Simulation summary

Cu5SnO4(BO3)2 (P21/c), 119Sn Mössbauer spectrum by r²SCAN -> chemical isomer shift of tin relative to SnO<sub>2</sub> or CaSnO<sub>3</sub> 0.25 mm/s, Sn quadrupole splitting 1.04 mm/s, principal EFG component V<sub>zz</sub> at the Sn site -11.8 ×10²¹ V/m², asymmetry parameter of the electric field gradient at Sn 0.60
hexagonal Ta<sub>6</sub>NiSn<sub>2</sub> (P-62m, #189), 119Sn Mössbauer spectroscopy by r²SCAN -> chemical isomer shift of tin relative to SnO<sub>2</sub> or CaSnO<sub>3</sub> 1.52 mm/s, Sn quadrupole splitting -0.83 mm/s, principal EFG component V<sub>zz</sub> at the Sn site 9.96 ×10²¹ V/m², asymmetry parameter of the electric field gradient at Sn 0.00
monoclinic CsKSnS<sub>3</sub> (C2/m, #12), 119Sn Mössbauer spectroscopy by r2SCAN+rVV10 -> chemical isomer shift of tin relative to SnO<sub>2</sub> or CaSnO<sub>3</sub> 1.29 mm/s, Sn quadrupole splitting 1.37 mm/s, principal EFG component V<sub>zz</sub> at the Sn site -14.5 ×10²¹ V/m², asymmetry parameter of the electric field gradient at Sn 0.93
monoclinic MnSn<sub>2</sub>F<sub>6</sub> (C2/c, #15), 119Sn Mössbauer spectroscopy by r2SCAN+rVV10 -> chemical isomer shift of tin relative to SnO<sub>2</sub> or CaSnO<sub>3</sub> 3.89 mm/s, Sn quadrupole splitting 1.36 mm/s, principal EFG component V<sub>zz</sub> at the Sn site -15.6 ×10²¹ V/m², asymmetry parameter of the electric field gradient at Sn 0.57
rhombohedral Sr<sub>2</sub>Pd<sub>6</sub>SnP (R-3m, #166), 119Sn Mössbauer spectroscopy by r²SCAN -> chemical isomer shift of tin relative to SnO<sub>2</sub> or CaSnO<sub>3</sub> 1.55 mm/s, Sn quadrupole splitting 1.97 mm/s, principal EFG component V<sub>zz</sub> at the Sn site -23.8 ×10²¹ V/m², asymmetry parameter of the electric field gradient at Sn 0.00
cubic ZrCoRuSn (F-43m, #216), 119Sn Mössbauer spectroscopy by r²SCAN -> chemical isomer shift of tin relative to SnO<sub>2</sub> or CaSnO<sub>3</sub> 1.23 mm/s, Sn quadrupole splitting -0.01 mm/s, principal EFG component V<sub>zz</sub> at the Sn site 0.123 ×10²¹ V/m², asymmetry parameter of the electric field gradient at Sn 0.00
trigonal KSnVCl<sub>6</sub> (P312, #149), 119Sn Mössbauer spectroscopy by r2SCAN+rVV10 -> chemical isomer shift of tin relative to SnO<sub>2</sub> or CaSnO<sub>3</sub> 4.22 mm/s, Sn quadrupole splitting -0.31 mm/s, principal EFG component V<sub>zz</sub> at the Sn site 3.68 ×10²¹ V/m², asymmetry parameter of the electric field gradient at Sn 0.00
tetragonal Sr<sub>2</sub>MnSnO<sub>6</sub> (P4/mmm, #123), 119Sn Mössbauer spectroscopy by r²SCAN -> chemical isomer shift of tin relative to SnO<sub>2</sub> or CaSnO<sub>3</sub> -0.11 mm/s, Sn quadrupole splitting -0.95 mm/s, principal EFG component V<sub>zz</sub> at the Sn site 11.4 ×10²¹ V/m², asymmetry parameter of the electric field gradient at Sn 0.00
triclinic K<sub>2</sub>Au<sub>2</sub>SnS<sub>4</sub> (P-1, #2), 119Sn Mössbauer spectroscopy by r2SCAN+rVV10 -> chemical isomer shift of tin relative to SnO<sub>2</sub> or CaSnO<sub>3</sub> 1.40 mm/s, Sn quadrupole splitting 0.37 mm/s, principal EFG component V<sub>zz</sub> at the Sn site -4.22 ×10²¹ V/m², asymmetry parameter of the electric field gradient at Sn 0.64
cubic La<sub>3</sub>Ir<sub>4</sub>Sn<sub>4</sub> (I-43m, #217), 119Sn Mössbauer spectroscopy by r²SCAN -> chemical isomer shift of tin relative to SnO<sub>2</sub> or CaSnO<sub>3</sub> 1.66 mm/s, Sn quadrupole splitting 1.81 mm/s, principal EFG component V<sub>zz</sub> at the Sn site -21.8 ×10²¹ V/m², asymmetry parameter of the electric field gradient at Sn 0.00
monoclinic Ba<sub>8</sub>Sn<sub>2</sub>Ge (C2/m, #12), 119Sn Mössbauer spectroscopy by r²SCAN -> chemical isomer shift of tin relative to SnO<sub>2</sub> or CaSnO<sub>3</sub> 1.93 mm/s, Sn quadrupole splitting -0.61 mm/s, principal EFG component V<sub>zz</sub> at the Sn site 6.69 ×10²¹ V/m², asymmetry parameter of the electric field gradient at Sn 0.77
α-stannous tungstate, 119Sn Mössbauer spectroscopy by r²SCAN -> chemical isomer shift of tin relative to SnO<sub>2</sub> or CaSnO<sub>3</sub> 3.51 mm/s, Sn quadrupole splitting 1.43 mm/s, principal EFG component V<sub>zz</sub> at the Sn site -17.3 ×10²¹ V/m², asymmetry parameter of the electric field gradient at Sn 0.00
monoclinic La<sub>8</sub>Zn<sub>2</sub>Sn (C2/m, #12), 119Sn Mössbauer spectroscopy by r²SCAN -> chemical isomer shift of tin relative to SnO<sub>2</sub> or CaSnO<sub>3</sub> 1.86 mm/s, Sn quadrupole splitting 0.58 mm/s, principal EFG component V<sub>zz</sub> at the Sn site -6.84 ×10²¹ V/m², asymmetry parameter of the electric field gradient at Sn 0.31
cubic LaCuSn (F-43m, #216), 119Sn Mössbauer spectroscopy by r²SCAN -> chemical isomer shift of tin relative to SnO<sub>2</sub> or CaSnO<sub>3</sub> 1.86 mm/s, Sn quadrupole splitting 0.00 mm/s
tetragonal Y<sub>3</sub>Ru<sub>2</sub>Sn (P4/mmm, #123), 119Sn Mössbauer spectroscopy by r²SCAN -> chemical isomer shift of tin relative to SnO<sub>2</sub> or CaSnO<sub>3</sub> 2.04 mm/s, Sn quadrupole splitting 0.57 mm/s, principal EFG component V<sub>zz</sub> at the Sn site -6.88 ×10²¹ V/m², asymmetry parameter of the electric field gradient at Sn 0.00
monoclinic Rb<sub>2</sub>CaSnBr<sub>6</sub> (P2<sub>1</sub>/c, #14), 119Sn Mössbauer spectroscopy by r2SCAN+rVV10 -> chemical isomer shift of tin relative to SnO<sub>2</sub> or CaSnO<sub>3</sub> 4.25 mm/s, Sn quadrupole splitting -0.09 mm/s, principal EFG component V<sub>zz</sub> at the Sn site 1.08 ×10²¹ V/m², asymmetry parameter of the electric field gradient at Sn 0.44
cubic Rb<sub>4</sub>Cd<sub>3</sub>SnCl<sub>12</sub> (Im-3m, #229), 119Sn Mössbauer spectroscopy by r2SCAN+rVV10 -> chemical isomer shift of tin relative to SnO<sub>2</sub> or CaSnO<sub>3</sub> 4.24 mm/s, Sn quadrupole splitting 0.00 mm/s
rhombohedral Li<sub>2</sub>CdSnBr<sub>6</sub> (R3, #146), 119Sn Mössbauer spectroscopy by r2SCAN+rVV10 -> chemical isomer shift of tin relative to SnO<sub>2</sub> or CaSnO<sub>3</sub> 4.24 mm/s, Sn quadrupole splitting -0.11 mm/s, principal EFG component V<sub>zz</sub> at the Sn site 1.39 ×10²¹ V/m², asymmetry parameter of the electric field gradient at Sn 0.00
monoclinic Hf<sub>4</sub>SnTe<sub>5</sub> (C2/m, #12), 119Sn Mössbauer spectroscopy by r2SCAN+rVV10 -> chemical isomer shift of tin relative to SnO<sub>2</sub> or CaSnO<sub>3</sub> 1.78 mm/s, Sn quadrupole splitting -0.12 mm/s, principal EFG component V<sub>zz</sub> at the Sn site 1.40 ×10²¹ V/m², asymmetry parameter of the electric field gradient at Sn 0.55
SrLaPd4Sn2 (P-6m2), 119Sn Mössbauer spectrum by r²SCAN -> chemical isomer shift of tin relative to SnO<sub>2</sub> or CaSnO<sub>3</sub> 1.63 mm/s, Sn quadrupole splitting -1.14 mm/s, principal EFG component V<sub>zz</sub> at the Sn site 13.8 ×10²¹ V/m², asymmetry parameter of the electric field gradient at Sn 0.00
hexagonal CaIrSn (P-62m, #189), 119Sn Mössbauer spectroscopy by r²SCAN -> chemical isomer shift of tin relative to SnO<sub>2</sub> or CaSnO<sub>3</sub> 1.71 mm/s, Sn quadrupole splitting 0.49 mm/s, principal EFG component V<sub>zz</sub> at the Sn site -5.82 ×10²¹ V/m², asymmetry parameter of the electric field gradient at Sn 0.39
trigonal SnSb<sub>11</sub> (P3m1, #156), 119Sn Mössbauer spectroscopy by r2SCAN+rVV10 -> chemical isomer shift of tin relative to SnO<sub>2</sub> or CaSnO<sub>3</sub> 2.42 mm/s, Sn quadrupole splitting 0.04 mm/s
tetragonal Mg<sub>7</sub>Sn (I4/mmm, #139), 119Sn Mössbauer spectroscopy by r²SCAN -> chemical isomer shift of tin relative to SnO<sub>2</sub> or CaSnO<sub>3</sub> 2.08 mm/s, Sn quadrupole splitting -0.29 mm/s, principal EFG component V<sub>zz</sub> at the Sn site 3.55 ×10²¹ V/m², asymmetry parameter of the electric field gradient at Sn 0.00
rhombohedral CaMg<sub>2</sub>Ag<sub>2</sub>Sn<sub>2</sub> (R-3m, #166), 119Sn Mössbauer spectroscopy by r²SCAN -> chemical isomer shift of tin relative to SnO<sub>2</sub> or CaSnO<sub>3</sub> 1.91 mm/s
tetragonal Ba<sub>5</sub>Zn<sub>2</sub>Sn (I4/mcm, #140), 119Sn Mössbauer spectroscopy by r²SCAN -> chemical isomer shift of tin relative to SnO<sub>2</sub> or CaSnO<sub>3</sub> 1.90 mm/s, Sn quadrupole splitting -0.43 mm/s, principal EFG component V<sub>zz</sub> at the Sn site 5.15 ×10²¹ V/m², asymmetry parameter of the electric field gradient at Sn 0.04
cubic SrPt<sub>4</sub>Sn (F-43m, #216), 119Sn Mössbauer spectroscopy by r²SCAN -> chemical isomer shift of tin relative to SnO<sub>2</sub> or CaSnO<sub>3</sub> 2.77 mm/s, Sn quadrupole splitting 0.00 mm/s
rhombohedral Na<sub>2</sub>HgSnI<sub>6</sub> (R3, #146), 119Sn Mössbauer spectroscopy by r2SCAN+rVV10 -> chemical isomer shift of tin relative to SnO<sub>2</sub> or CaSnO<sub>3</sub> 3.86 mm/s, Sn quadrupole splitting 0.18 mm/s, principal EFG component V<sub>zz</sub> at the Sn site -2.16 ×10²¹ V/m², asymmetry parameter of the electric field gradient at Sn 0.00
KPbSnCl5 (C2/c), 119Sn Mössbauer spectrum by r2SCAN+rVV10 -> chemical isomer shift of tin relative to SnO<sub>2</sub> or CaSnO<sub>3</sub> 3.94 mm/s, Sn quadrupole splitting 0.81 mm/s, principal EFG component V<sub>zz</sub> at the Sn site -9.47 ×10²¹ V/m², asymmetry parameter of the electric field gradient at Sn 0.40
monoclinic Sr<sub>2</sub>SnAsP (P2<sub>1</sub>/m, #11), 119Sn Mössbauer spectroscopy by r2SCAN+rVV10 -> chemical isomer shift of tin relative to SnO<sub>2</sub> or CaSnO<sub>3</sub> 2.11 mm/s, Sn quadrupole splitting 1.14 mm/s, principal EFG component V<sub>zz</sub> at the Sn site -13.7 ×10²¹ V/m², asymmetry parameter of the electric field gradient at Sn 0.11
monoclinic SnSi<sub>7</sub>N<sub>10</sub> (Pc, #7), 119Sn Mössbauer spectroscopy by r²SCAN -> chemical isomer shift of tin relative to SnO<sub>2</sub> or CaSnO<sub>3</sub> 3.68 mm/s, Sn quadrupole splitting 2.40 mm/s, principal EFG component V<sub>zz</sub> at the Sn site -28.4 ×10²¹ V/m², asymmetry parameter of the electric field gradient at Sn 0.33
half-Heusler MgAuSn (F-43m), 119Sn Mössbauer spectrum by r²SCAN -> chemical isomer shift of tin relative to SnO<sub>2</sub> or CaSnO<sub>3</sub> 1.90 mm/s, Sn quadrupole splitting 0.00 mm/s
Au2Zn4Sn (P42/mnm), 119Sn Mössbauer spectrum by r²SCAN -> chemical isomer shift of tin relative to SnO<sub>2</sub> or CaSnO<sub>3</sub> 2.97 mm/s, Sn quadrupole splitting -0.91 mm/s, principal EFG component V<sub>zz</sub> at the Sn site 10.4 ×10²¹ V/m², asymmetry parameter of the electric field gradient at Sn 0.57